First-principles data

r2SCAN with HSE06 band edges predicts that the amorphous SiO2–CaNi interface (remark: a learned potential made the glass; doubtful) has an E_F − E_v at the interface of 6.10 eV. r2SCAN predicts that a La/ZnS(110) stack has an interface energy of -4.86 J/m^2. r2SCAN+rVV10 gives the CaF2(111)/rhombohedral InSe(0001) interface an ideal work of separation (W_sep) of 0.329 J/m^2, a closest atomic contact across the interface of 3.26 Å and a dipole-induced potential shift at the interface of 0.125 eV. r2SCAN+rVV10 with HSE06 band edges predicts that Fm-3m CaS(100) on Aem2 Bi2TeO5(100) has a valence band discontinuity ΔE_v (positive if higher in CaS) of 1.06 eV and a conduction band discontinuity ΔE_c (positive if higher in CaS) of 1.37 eV. r2SCAN+rVV10 with HSE06 band edges predicts that Fm-3m Pt(111) on Pbcm CaNb2O4(010) (remark: this method failed a lab check: a barrier's change between two metals on one substrate) has an E_c − E_F at the interface of 2.07 eV and an E_F − E_v at the interface of 0.0212 eV. r2SCAN+rVV10 gives the CaO(100)/Zr3GeO8(001) interface an ideal work of separation (W_sep) of 1.37 J/m^2, a closest atomic contact across the interface of 2.34 Å and a dipole-induced potential shift at the interface of -2.34 eV. HSE06+SOC gives the In0.125Ga0.875As/In0.5Al0.5P heterojunction, (001) orientation, at the in-plane lattice constant of GaAs a conduction band discontinuity ΔE_c (positive if higher in In0.5Al0.5P) of 0.295 eV, a valence band discontinuity ΔE_v (positive if higher in In0.125Ga0.875As) of 0.815 eV, a theoretical E_g(In0.125Ga0.875As) of 1.09 eV and a theoretical E_g(In0.5Al0.5P) of 2.20 eV. HSE06+SOC predicts that the GaAs0.5625Sb0.4375/AlAs heterojunction, (001) orientation, at the in-plane lattice constant of GaAs has a conduction band discontinuity ΔE_c (positive if higher in AlAs) of -0.0893 eV, a valence band discontinuity ΔE_v (positive if higher in GaAs0.5625Sb0.4375) of 1.27 eV, a theoretical E_g(GaAs0.5625Sb0.4375) of 0.794 eV and a theoretical E_g(AlAs) of 1.97 eV. r2SCAN+rVV10 gives the RuO2(101)/GaF3(11-20) interface (remark: this method failed a lab check: work of separation) an ideal work of separation (W_sep) of 2.00 J/m^2. r2SCAN+rVV10 gives Fd-3m TiW(110) [bcc (110)] on Pnma YScO3(100) a closest atomic contact across the interface of 1.97 Å and a dipole-induced potential shift at the interface of 2.06 eV. r2SCAN+rVV10 predicts that P63/mmc Ta4AlC3(0001) on R-3c Al2O3(0001) (remark: this method failed a lab check: work of separation) has an ideal work of separation (W_sep) of 1.41 J/m^2. r2SCAN gives YSc3O (space group P2_1/c) a bulk elastic modulus of 68 GPa. r2SCAN+rVV10 gives the body-centered cubic W(111)/ZrRu(111) interface, lattice match 3 an ideal work of separation (W_sep) of 6.56 J/m^2, a closest atomic contact across the interface of 2.67 Å and a ΔΦ (W relative to ZrRu) of 0.0896 eV. HSE06+SOC predicts that GaAs0.4375Sb0.5625/Al0.875Ga0.125As0.4375Sb0.5625 on InP(001) has a conduction band discontinuity ΔE_c (positive if higher in Al0.875Ga0.125As0.4375Sb0.5625) of 0.400 eV, a valence band discontinuity ΔE_v (positive if higher in GaAs0.4375Sb0.5625) of 0.388 eV, a theoretical E_g(GaAs0.4375Sb0.5625) of 0.693 eV and a theoretical E_g(Al0.875Ga0.125As0.4375Sb0.5625) of 1.48 eV. r2SCAN+rVV10 gives the Au(111)/ScAl3N4(010) [wurtzite (11-20)] interface (remark: this method failed a lab check: work of separation) an ideal work of separation (W_sep) of 1.36 J/m^2. r2SCAN+rVV10 with HSE06 band edges predicts that MgF2(101) on top of MgO2H2(0001) has a valence band discontinuity ΔE_v (positive if higher in MgF2) of -4.15 eV and a conduction band discontinuity ΔE_c (positive if higher in MgF2) of -1.06 eV. r2SCAN+rVV10 with HSE06 band edges predicts that ZnTe(100) on top of CuInTe2(001), lattice match 2 has a valence band discontinuity ΔE_v (positive if higher in ZnTe) of -0.449 eV and a conduction band discontinuity ΔE_c (positive if higher in ZnTe) of 0.754 eV. HSE06+SOC predicts that the In0.625Al0.0625Ga0.3125As/In0.75Al0.25P heterojunction, (001) orientation, at the in-plane lattice constant of InP has a conduction band discontinuity ΔE_c (positive if higher in In0.75Al0.25P) of 0.646 eV, a valence band discontinuity ΔE_v (positive if higher in In0.625Al0.0625Ga0.3125As) of 0.484 eV, a theoretical E_g(In0.625Al0.0625Ga0.3125As) of 0.630 eV and a theoretical E_g(In0.75Al0.25P) of 1.76 eV. r2SCAN+rVV10 predicts that Ta(110) on ZrO2(001) (baddeleyite structure) has an interface distance d_int of 1.38 Å. r2SCAN predicts that V3Al on amorphous Al2O3 (remark: a learned potential made the glass) has a work function of the separated electrode of 4.02 eV and an unrelaxed work of adhesion of 1.79 J/m^2. r2SCAN+rVV10 with HSE06 band edges gives CaCl2(100) on top of WSe2(0001) a valence band discontinuity ΔE_v (positive if higher in CaCl2) of -3.87 eV and a conduction band discontinuity ΔE_c (positive if higher in CaCl2) of 1.76 eV. r2SCANh gives Rb2K2Ge8Si (space group I4mm) a magnetization M of 0.0 μ_B/atom. r2SCAN+rVV10 with HSE06 band edges gives MoP(10-10)/CaS(100) (remark: this method failed a lab check: a barrier's change between two metals on one substrate) an E_c − E_F at the interface of 2.00 eV and an E_F − E_v at the interface of 1.40 eV. r2SCAN+rVV10 gives the HoRh(100)/AlSb(110) interface a closest atomic contact across the interface of 2.38 Å and a dipole-induced potential shift at the interface of -0.431 eV.